Relaxed structures from a DFT study of Li on Ga's site next to Sn on Ga's site in Ga2O3 (C2/m); on the Ga site with 6 O at a mean 2.00 Å and the Ga site with 6 O at a mean 2.00 Å

They can include metastable forms, forms that only their symmetry keeps from distorting, and reference structures, such as a clean host or a free molecule. Many lattices were held, and may come from another functional. Learned potentials proposed many of the starting structures, and made any amorphous part.

A supercell with the defect (66 Ga, 1 Li, 102 O and 1 Sn atoms, net moment 1 μB), relaxed in HSE06:
170
Lattice="-3.3507 -4.5598 -11.2842 -1.3888 -12.1593 5.641 -10.8679 6.0797 -5.6454" pbc="T T T"
Ga -13.522 -1.521 -15.262
Ga -13.521 1.514 -15.268
O -13.057 -4.561 -13.496
O -13.047 -1.524 -13.496
O -13.063 1.517 -13.497
Ga -10.181 -3.043 -12.953
Ga -10.174 -0.001 -12.951
O -9.183 -4.558 -12.657
O -9.192 -1.525 -12.653
Ga -13.398 -6.079 -12.337
Ga -13.411 -3.039 -12.338
Ga -13.398 -0.005 -12.34
O -11.514 -6.081 -11.66
O -11.518 -3.044 -11.654
O -11.513 -0.001 -11.653
O -5.383 -4.557 -11.647
O -13.57 -7.608 -10.938
O -7.434 -6.084 -10.942
O -13.575 -4.561 -10.934
O -7.439 -3.045 -10.927
O -13.572 -1.52 -10.931
Ga -11.691 -4.561 -10.251
Ga -11.694 -1.513 -10.25
Ga -11.707 -10.651 -10.24
Ga -11.696 -7.607 -10.242
Ga -5.558 -6.085 -10.226
Ga -5.538 -3.038 -10.244
Ga -11.682 1.524 -10.241
O -9.778 -7.597 -9.936
O -3.644 -6.084 -9.911
O -9.78 -4.56 -9.912
O -9.786 -1.513 -9.918
O -9.78 1.517 -9.916
Ga -8.829 -9.131 -9.765
Ga -8.8 -3.031 -9.669
Ga -8.772 -6.083 -9.639
Ga -8.798 0.003 -9.614
O -12.034 -12.169 -9.079
O -12.038 -9.135 -9.095
O -5.895 -7.611 -9.065
O -12.054 -6.079 -9.11
O -5.869 -4.548 -9.085
O -12.043 -3.033 -9.098
O -5.88 -1.527 -9.073
O -12.031 0.002 -9.081
O -12.025 3.045 -9.082
O -8.305 -9.213 -7.944
O -8.206 -6.049 -7.933
O -8.339 -2.971 -7.881
O -8.339 -12.165 -7.821
O -8.329 0.02 -7.846
Ga -5.438 -13.68 -7.302
Ga -5.415 -10.643 -7.299
Ga -11.556 -9.102 -7.313
Ga -5.471 -7.593 -7.267
Ga -11.598 -6.15 -7.334
Ga -5.374 -4.555 -7.325
Ga -11.625 -3.019 -7.325
Ga -5.426 -1.517 -7.3
Ga -11.573 0.005 -7.307
Ga -11.562 3.042 -7.311
O -10.578 -7.613 -7.077
O -10.66 -4.568 -7.054
O -4.437 -12.167 -7.029
O -10.566 -10.636 -7.044
O -4.444 -9.115 -7.028
O -4.432 -6.086 -7.024
O -4.42 -3.024 -7.015
O -10.592 -1.525 -7.018
O -10.582 1.518 -7.014
O -10.58 4.561 -7.014
Ga -8.665 -13.696 -6.689
Sn -8.665 -4.601 -6.691
Ga -2.514 -3.039 -6.691
Ga -8.676 -1.467 -6.681
Ga -8.667 1.542 -6.693
Ga -8.694 -10.694 -6.573
Li -8.661 -7.571 -6.604
O -6.771 -13.685 -6
O -6.768 -10.66 -6.027
O -12.902 -9.131 -6.007
O -12.909 -6.078 -6.004
O -6.705 -4.512 -6.007
O -6.775 -1.517 -6.007
O -6.774 1.52 -6.009
O -6.703 -7.599 -5.915
O -8.832 -12.204 -5.252
O -8.812 -9.255 -5.255
O -2.696 -4.562 -5.284
O -8.837 -3.007 -5.275
O -2.686 -1.515 -5.284
O -8.831 0.001 -5.28
O -8.834 3.034 -5.281
O -8.804 -5.987 -5.191
Ga -6.921 -12.164 -4.581
Ga -6.957 -9.101 -4.628
Ga -13.051 -7.6 -4.604
Ga -6.925 -6.139 -4.576
Ga -6.894 -3.025 -4.575
Ga -6.93 0.006 -4.601
Ga -6.943 3.039 -4.597
O -5.017 -15.199 -4.274
O -5.011 -12.169 -4.275
O -11.144 -7.603 -4.277
O -11.162 -4.551 -4.288
O -4.997 -3.028 -4.266
O -11.172 -1.507 -4.269
O -5.022 0.001 -4.27
O -11.156 1.518 -4.273
O -5.026 -9.132 -4.25
O -5.013 -6.078 -4.241
Ga -4.026 -13.685 -3.978
Ga -4.037 -10.643 -3.974
Ga -10.148 -9.128 -4.007
Ga -4.045 -7.611 -3.983
Ga -10.178 -6.078 -3.968
Ga -4.026 -4.56 -3.982
Ga -10.195 -3.029 -3.969
Ga -4.014 -1.508 -3.986
Ga -10.168 0.003 -3.98
O -7.236 -4.552 -3.451
O -7.246 -10.651 -3.439
O -7.309 -7.616 -3.399
O -7.271 -1.515 -3.439
O -7.282 1.516 -3.443
O -3.56 -13.677 -2.208
O -3.578 -10.64 -2.198
O -9.726 -9.115 -2.214
O -3.578 -7.607 -2.203
O -9.72 -6.075 -2.198
O -3.564 -4.558 -2.21
O -9.704 -3.04 -2.213
O -3.564 -1.513 -2.214
O -3.576 1.516 -2.207
Ga -6.817 -10.639 -1.668
Ga -6.823 -4.558 -1.675
Ga -6.817 -1.519 -1.662
Ga -6.825 -7.601 -1.643
O -5.829 -12.159 -1.365
O -5.834 -6.076 -1.363
O -11.964 -4.558 -1.384
O -5.826 -3.04 -1.376
O -5.838 -9.12 -1.348
Ga -10.058 -7.601 -1.058
Ga -3.918 -6.084 -1.065
Ga -3.908 -3.033 -1.068
Ga -3.916 -0.004 -1.051
Ga -3.919 -12.161 -1.045
Ga -3.937 -9.121 -1.039
Ga -10.055 -4.559 -1.049
O -2.053 -9.108 -0.355
O -8.175 -7.606 -0.358
O -2.039 -6.079 -0.355
O -8.161 -4.562 -0.375
O -2.031 -3.041 -0.359
O -4.081 -4.557 0.335
O -4.091 -10.635 0.369
O -4.101 -7.589 0.377
O -10.226 -6.086 0.356
Ga -2.207 -10.639 1.048
Ga -2.221 -7.59 1.054
Ga -2.192 -4.551 1.05
O -6.422 -9.117 1.385
O -6.442 -6.099 1.355
Ga -5.431 -10.635 1.662
Ga -5.432 -7.6 1.688
O -2.533 -12.16 2.204
O -2.547 -9.113 2.209
O -2.579 -6.058 2.219
Ga -2.086 -12.159 3.979
